bismuth(III) telluride in R$\bar{3}$m, no. 166, +2% biaxial strain in the (0001) plane
functional: RPBE+D3
computed electronic band gap: 0.24 eV
expt.: unstrained Bi2Te3 (tetradymite-type, R-3m): band gap 0.13 eV (300 K)